When Fe2WO6 (P42/mnm) is calculated with Boltzmann equation in r²SCAN+U, the wave-like tunneling fraction of the lattice thermal conductivity at 300 K from the Boltzmann transport equation with r2SCAN+U is 8.80 % and the mean relative phonon linewidth at 300 K (BTE, r2SCAN+U) is 3.43 %.
When Zr₅GeSb₃ (P6₃/mcm, no. 193) is calculated with r²SCAN, from the optical spectrum, the free-carrier plasma frequency ωp is 2.76 eV.
When the (211) surface of In4As3P (P-43m) is calculated with r²SCAN+rVV10, the specific surface energy is 0.94 J/m².
We ran r²SCAN on trisodium antimonate (P2/c, no. 13) and found that its crystallographic density Dx is 4.37 g/cm^3, its ΔE vs. competing phases is -96 meV/atom and its E_coh is 3.96 eV/atom.